{"formula": "zinc-blende InP", "sg": "F-43m", "case": "Be on In's site, charge -1, Td symmetry, atom: the defect's Be, with 4 P as neighbours", "xc": "DFT-r2SCAN", "highest single-atom vibrational wavenumber with all other atoms frozen [cm^-1]": 410, "Einstein-oscillator wavenumber ν̃_E for one atom vibrating along its second-stiffest axis in an otherwise rigid lattice [cm^-1]": 409, "Einstein wavenumber along the softest principal axis (all other atoms fixed) [cm^-1]": 409}
{"formula": "diamond (C)", "case": "vacancy-H pair (Vac_C–H_i), charge -2, Cs symmetry, atom: the defect's H, with 1 C as neighbours", "xc": "DFT-r2SCAN", "remark": "may depend on the cell's size and k-points", "highest single-atom vibrational wavenumber with all other atoms frozen [cm^-1]": 2681, "Einstein-oscillator wavenumber ν̃_E for one atom vibrating along its second-stiffest axis in an otherwise rigid lattice [cm^-1]": 1366, "Einstein wavenumber along the softest principal axis (all other atoms fixed) [cm^-1]": 1002}
{"formula": "A-type La2O3", "case": "H-O pair (H_i–O_i), charge -1, at a 6-fold site of O, C2h symmetry, atom: the defect's O, with 1 H, 3 La and 2 O as neighbours", "xc": "DFT-r2SCAN", "remark": "the structure may be metastable in r2SCAN", "highest single-atom vibrational wavenumber with all other atoms frozen [cm^-1]": 581, "Einstein-oscillator wavenumber ν̃_E for one atom vibrating along its second-stiffest axis in an otherwise rigid lattice [cm^-1]": 457, "Einstein wavenumber along the softest principal axis (all other atoms fixed) [cm^-1]": 372}
{"formula": "sinoite (Si2N2O)", "case": "Al-F pair (Al_Si–F_O), charge 0, C1 symmetry, atom: the defect's Al, with 3 N and 1 F as neighbours", "xc": "PBEsol at r²SCAN's lattice", "highest single-atom vibrational wavenumber with all other atoms frozen [cm^-1]": 570}
{"formula": "2H-AlN", "case": "Ge-O pair (Ge_Al–O_N), charge 0, Cs symmetry, atom: the defect's O, with 3 Al as neighbours", "xc": "RPBE at r²SCAN's lattice", "highest single-atom vibrational wavenumber with all other atoms frozen [cm^-1]": 621}
{"formula": "cubic GaP", "case": "Si-Si pair (Si_Ga–Si_Ga), charge 0, Cs symmetry, atom: the defect's Si with the longer distance to its nearest P, with 4 P and 1 Si as neighbours", "xc": "DFT-r2SCAN", "remark": "the structure may be metastable in r2SCAN", "highest single-atom vibrational wavenumber with all other atoms frozen [cm^-1]": 395, "Einstein-oscillator wavenumber ν̃_E for one atom vibrating along its second-stiffest axis in an otherwise rigid lattice [cm^-1]": 391, "Einstein wavenumber along the softest principal axis (all other atoms fixed) [cm^-1]": 195}
{"formula": "Ge-I", "case": "vacancy-F pair (Vac_Ge–F_i), at the measured lattice, charge +1, Cs symmetry, atom: the defect's F, with 1 Ge as neighbours", "xc": "DFT-r2SCAN", "remark": "a nearby empty level may soften the modes too much; the cell may be too small; may depend on the cell's size and k-points", "highest single-atom vibrational wavenumber with all other atoms frozen [cm^-1]": 435, "Einstein-oscillator wavenumber ν̃_E for one atom vibrating along its second-stiffest axis in an otherwise rigid lattice [cm^-1]": 127, "Einstein wavenumber along the softest principal axis (all other atoms fixed) [cm^-1]": 111}
{"formula": "4H-SiC", "case": "Mg-P pair (Mg_Si–P_C), 4H polytype, charge -1, C3v symmetry, atom: the defect's Mg, with 4 C and 1 P as neighbours", "xc": "DFT-r2SCAN", "highest single-atom vibrational wavenumber with all other atoms frozen [cm^-1]": 446, "Einstein-oscillator wavenumber ν̃_E for one atom vibrating along its second-stiffest axis in an otherwise rigid lattice [cm^-1]": 445, "Einstein wavenumber along the softest principal axis (all other atoms fixed) [cm^-1]": 392}